Calculated properties

Within ωB97M-V//ωB97X-D3(BJ), the gas-phase dissociation Ni(CO)3(py)⁺ → Ni(CO)2(py)⁺ + CO (py: pyridine) (remark: not checked against measurements; far from the other functionals; the double hybrid and the other functionals disagree) is found to have a dissociation energy (T = 0 K) of 0.57 eV.
Within optB88-vdW//rev-vdW-DF2, the decomposition of surface-bound SiHCH3 to surface-bound SiCH3 and hydrogen adatom on Cu(111) (remark: the same calculation in rev-vdW-DF2 missed its lab check) is found to have an activation energy from the adsorbed reactant of 0.25 eV.